{"formula": "ZnTe", "sg": "No. 216", "case": "indium substitutional on zinc", "xc": "DD-RSH-CAM", "distance from the In atom to its nearest neighbour, Te (charge +1) [Å]": 2.76, "displacement of the In atom from the lattice site (charge +1) [Å]": 0.04, "distance from the In atom to its nearest neighbour, Te (charge -1) [Å]": 2.91, "displacement of the In atom from the lattice site (charge -1) [Å]": 1.87}
{"formula": "2H-MoTe2", "case": "indium substitutional on molybdenum", "xc": "r²SCAN+rVV10", "remark": "this charge state isn't settled", "distance from the In atom to its nearest neighbour, Te (charge +2) [Å]": 2.83, "displacement of the In atom from the lattice site (charge +2) [Å]": 0.23, "distance from the In atom to its nearest neighbour, Te (charge 0) [Å]": 2.82, "displacement of the In atom from the lattice site (charge 0) [Å]": 0.26, "distance from the In atom to its nearest neighbour, Te (charge -1) [Å]": 2.85, "displacement of the In atom from the lattice site (charge -1) [Å]": 0.11}